Simulation summary

anticotunnite Li2O by r²SCAN => field gradient Vzz (O) 0.41 ×10²¹ V/m², field gradient's asymmetry (O) 0.65, quadrupole coupling size (O) 0.252 MHz, highest NQR line (O) 0.071 MHz
Fr5ClF4 (space group C2/m) by r2SCAN+rVV10 => hole mass (along b) 7.7 m_e, hole mass (at 7° from [10−1]) 14 m_e, hole mass (at 11° from [101]) 23 m_e
NaSrSmCl6 (space group P-31c) by r2SCAN+rVV10 => formation energy -2.6 eV per atom
CaPdGa3 (space group Cmcm) by r²SCAN => electrons per atom (filled shells, Pd 4d) 9.3, band centre from the Fermi level (filled shells, Pd 4d) -3.55 eV, electrons per atom (filled shells, Ga 4s) 1.1, band centre from the Fermi level (filled shells, Ga 4s) -6.39 eV, electrons per atom (filled shells, Ga 4p) 2.3, band centre from the Fermi level (filled shells, Ga 4p) -3.20 eV